PBEsol predicts that the (100) surface plane of BaSrZnP2 in Cmc2_1, #36 (8.5 Å thick layer) has a surface energy of 0.9 J/m2.

vdW-DF2 gives the (001) surface plane of Sc6Ru5Ag in Immm, #71 (20.2 Å thick layer) (remark: doubtful: it includes the strain energy of another functional's geometry) a surface energy of 1.6 J/m2.

PET-OMat-S (machine-learned potential) predicts that the (110) surface plane of WMoSi2 in P4mm, #99 (13.4 Å thick layer) has a surface energy of 2.2 J/m2.

HSEsol gives the (100) surface plane of SrRhSn in P4/nmm, #129 (6.7 Å thick layer) (remark: doubtful: it includes the strain energy of another functional's geometry) a surface energy of 0.8 J/m2.

r2SCAN+rVV10 predicts that the (010) surface plane of CaNi2P4 in Fddd, #70 (4.6 Å thick layer) has a surface energy of 1.2 J/m2.

PBEsol predicts that the (10-11) surface of Fe2CoNi2 in R-3m (4.3 Å film) has a surface energy of 2.7 J/m2.

r²SCAN gives the (001) surface of KAs in P212121 (17.3 Å film) a surface energy of 0.2 J/m2.

MACE-MPA-0 (machine-learned potential) predicts that the (110) surface plane of TiVRuSn in F-43m, #216 (11.1 Å thick layer) has a surface energy of 1.7 J/m2.

r²SCAN gives the (10-10) surface plane of Mg3Y3Zn2Al in P-62m, #189 (13.1 Å thick layer) a surface energy of 1.3 J/m2.

PET-MAD-S 1.6 (machine-learned potential) predicts that the (110) surface plane of Y4AgAl3 in P4/mmm, #123 (7.5 Å thick layer) has a surface energy of 1.2 J/m2.

HSE06 predicts that the (010) surface plane of Sb4Se3Te3 in Immm, #71 (6.0 Å thick layer) (remark: doubtful: it includes the strain energy of another functional's geometry) has a surface energy of 0.1 J/m2.

optB88-vdW gives the (001) surface plane of dibarium silicide in Pnma, #62 (14.9 Å thick layer) (remark: doubtful: it includes the strain energy of another functional's geometry) a surface energy of 0.5 J/m2.